crystal & symmetry & case & method & average isomer shift relative to Ir metal [mm/s] \\
\hline
MgV2Ir3Sb3 & Cc & 193Ir Mössbauer spectrum & r2SCAN & 0.51 \\